DFT results

[dielectric-dependent range-separated hybrid r2SCAN] free-standing monolayer 2H-WSe2: calculated energy gap = 2.58 eV
[rev-vdW-DF2] 4-atom Cu cluster on the bare α-MoO3(010) surface, unreacted with the surface (remark: the same calculation in r2SCAN+rVV10 missed its lab check; may include a change of the surface itself): energy of the heaped or upright form less the flat-lying form = -0.94 eV
[ωB97X-D3(BJ)] gaseous WH2F, name: fluorodihydridotungsten: W–H distance (center to ligand) = 1.718 angstrom, distance between W and F = 1.867 angstrom, angle F-W-H = 118 deg, angle subtended at W by two H atoms = 112 deg
[HSE06 hybrid DFT] regular silicon-silicon bond near the interface of SiO2 on Si(001), 0.2 Å into the amorphous SiO2 from interface 2 (remark: one site in one model; shallow levels aren't counted): defect charge stable across the Si bandgap = 0.00 e
[harmonic transition-state theory on optB88-vdW//rev-vdW-DF2] the reaction acac* + H2O* → Hacac* + OH* on Mo(321), Hacac: acetylacetone (enol), acac: acetylacetonate (remark: the same calculation in rev-vdW-DF2 missed its lab check on barriers): log10 k_fwd (s⁻¹ per site, unit coverages) at 200 °C = 8.7, log10 k_fwd (s⁻¹ per site, unit coverages) at 300 °C = 9.3, log10 k_fwd (s⁻¹ per site, unit coverages) at 400 °C = 9.7, log10 of the site-normalized backward rate constant in s⁻¹ at unit coverages, 300 °C = 5.2
[HSE06 on r2SCAN geometries] non-crystalline In–Ga–Zn oxide with [In]:[Ga]:[Zn] = 3:1:1, In atom (neighbours O at 2.01, 2.04, 2.12, 2.23 and 2.31 Å; nearest metal In at 3.27 Å; 2.28 Å from the defect) at an O vacancy (charge +1; the missing O was bonded to 3 In; nearest metals In at 2.0 Å, In at 2.1 Å, In at 2.3 Å, In at 3.3 Å and Ga at 3.6 Å) (remark: a learned potential made the glass; it may ionize in a larger cell; this form is never the stable one in HSE06): l = 0 component of the spin population in the atom's PAW augmentation sphere = 0.006 electrons, spin-up minus spin-down p occupancy of the atom's PAW sphere = 0.003 electrons, atomic d spin population ρ_d within the PAW radius = 0.003 electrons
[HISS] wurtzite GaN (P63mc), interstitial W, net spin 1 μB at charge +5 and 0 μB at charge +4 (remark: an unsure charge correction; such barriers missed their lab check, and real ones can be far lower): ΔE_b for e⁻ capture (Marcus), initial charge state +5 = 2.39 eV, ΔE_b for hole capture, q = +4 (classical, from potential energy curves along the configuration coordinate) = 0.00 eV, Marcus activation energy for hole capture by the defect in charge state +4 = 0.00 eV
[transition-state theory on HSE06-D3(BJ)//r2SCAN+rVV10] a-TiO2 (4.1 OH/nm²), bis(ethylcyclopentadienyl)ruthenium adsorbed on a full inhibitor layer of acetylacetone (enol) (bound by Hacac + OH* → C5H7O2* + H2O; 2.0 per nm²), 1.46 nm² cell (remark: not checked against measurements; one patch of a glass that a learned potential made; with estimated vibrations): Arrhenius activation energy of molecular desorption at 250 °C = 1.17 eV, log10 of the molecular desorption rate constant in s⁻¹ at 150 °C = 4.3, log10 of the molecular desorption rate constant in s⁻¹ at 250 °C = 7.0, log10 of the molecular desorption rate constant in s⁻¹ at 350 °C = 8.8
[r2SCAN ΔSCF on r2SCAN+rVV10 geometries] Ir(111)-(2×2) with 0.25 ML of O in fcc sites, O atom (bonded to C; accepting an H bond from O) of intact adsorbed acetylacetone (enol), coverage 0.98 per nm² (remark: its lab check passed, but had no case like this; a bond of the surface opens): O 1s core-level binding energy relative to E_F (calibrated against one experimental peak) = 530.54 eV
[HISS] a stack of SiO2 on Si3N4, interface 1 (remark: one small model of the interface; the same calculation in HSE06 missed its lab check): valence band offset, VBM of amorphous Si3N4 minus VBM of amorphous SiO2 = 2.64 eV, conduction band offset, E_C(a-SiO2) − E_C(a-Si3N4) = 0.63 eV
[transition-state theory on optB88-vdW//r2SCAN+rVV10] bare W(110), reaction [S]* + Hf(MeCp)2Me(OMe) → Me* + [S]Hf(MeCp)2(OMe)* (Hf(MeCp)2Me(OMe) = methoxo(methyl)bis(methylcyclopentadienyl)hafnium) at a full inhibitor layer of butanethiol (bound by BuSH → C4H9* + S* + ½ H2; 2.7 per nm²), 1.48 nm² cell, gas at 10 Pa (remark: not checked against measurements; from a constrained structure, not a true saddle; the product can fall back, so it assumes a further step that takes 1 s; with estimated vibrations): log10 of the net rate per site in s⁻¹ at 150 °C, ignoring competing reactions = -16.1, log10 of the net rate per site in s⁻¹ at 250 °C, ignoring competing reactions = -16.3, log10 of the net rate per site in s⁻¹ at 350 °C, ignoring competing reactions = -16.5
[DFT (PBEsol)] interstitial O solute at the asymmetric θ-CuAl2 grain boundary with boundary planes (-5 -3 4) and (-3 2 1) and misorientation angle 31°, site ranked 3 of 88 from the most stable by a learned potential, 0.91 solute atoms per nm² (remark: not checked against measurements): ΔE_seg relative to the lowest-energy bulk site in CuAl2 (negative values favor segregation) = 0.04 eV
[r2SCAN on r2SCAN+rVV10 geometries] hydrogenated amorphous silicon carbon nitride (SiCN:H) with 39 at.% H (model composition Si36N22C28H54), reaction Si-N + NH3 → Si-NH2 + H-N of one molecule with one Si-N bond, at one 1.77 Å bond picked as typical, with the attacked Si bonded to 1 N and 3 C, and the leaving N to 3 Si at angles of 113° and 119° to the bond (remark: barely checked against measurements; the glass is a bond-switching model; probably about 0.2 eV too low, to judge by coupled cluster on molecules): E_TS (vs. free gas + empty glass) = 2.07 eV, activation barrier ΔE‡ referenced to the molecule's most stable precursor state at the bond = 2.32 eV
[RPBE//rev-vdW-DF2] reaction TaCp(CO)4(g) + 5/3 [AlH(CH3)2]3(g) → Al3Ta(s) + 2 Al(CH3)3(g) + CpH(g) + 4 CO(g) + 4 CH4(g) (remark: this method missed its lab check, putting depositions too far uphill): ZPE-uncorrected reaction energy (electronic energies only) = 0.81 eV, reaction free energy at 200 °C with each gas at 1 bar = -4.43 eV, reaction free energy at 300 °C with each gas at 1 bar = -5.51 eV, reaction free energy at 400 °C with each gas at 1 bar = -6.55 eV
[ωB97M-V//r2SCAN+rVV10] WF6/β-Si3N4(0001) with 6.0 OH and 6.0 NH per nm², coverage 0.67 per nm², intact (remark: not checked against measurements; the surface is metastable, as it has a lower form; a bond of the surface opens): E_slab+ads − E_slab − E_ads,free = -0.71 eV
[r2SCAN+rVV10] hydroxylated monoclinic HfO2 (-111) facet with 2.3 terminal OH and 2.3 μ-OH groups per nm², Cl atom (in Cl3Si; bonded to Si) of the adsorbed product of the step O-H* + SiCl4 → O-SiCl3* + HCl, coverage 0.76 per nm² (remark: the product may have lower forms): Cl-Si bond distance = 2.12 angstrom, vertical distance above the highest heavy atom of the adsorbate-free surface = 2.7 angstrom